Compound & Space group & Case & Theory & Remark & Surface energy [J/m²] \\
\hline
Er-Pt compound Er$_{3}$Pt$_{2}$ & P$\bar{3}$m1 & (0001)-oriented surface & r2SCAN & - & 1.01 \\
Ca-Lu-Rh compound CaLuRh$_{2}$ & Fm$\bar{3}$m & (111)-oriented surface & r2SCAN & - & 1.48 \\
Sc-Cu-Sn compound ScCuSn & P6$_{3}$mc & (10$\bar{1}$3)-oriented surface & r2SCAN & - & 1.45 \\
K-Ac-Pb compound KAcPb$_{2}$ & Fm$\bar{3}$m & (311)-oriented surface & r2SCAN+rVV10 & perhaps lowered by a distortion & 0.63 \\